Computed values

the reactant complex of the gas-phase protolysis YCl3 + CH3OH → Y(CH3O)Cl2 + HCl, singlet by ωB97X-D3(BJ) -> Y–Cl separation for the bond that undergoes scission in the reaction 2.46 Å, Y-Cl Mayer bond order (bond broken by the reaction) 0.95, H–O separation for the bond that undergoes scission in the reaction 0.97 Å, H-O Mayer bond order (bond broken by the reaction) 0.94, Y-O bond distance (bond that forms during the reaction) 2.30 Å, MBO of the Y–O bond that forms in the reaction 0.31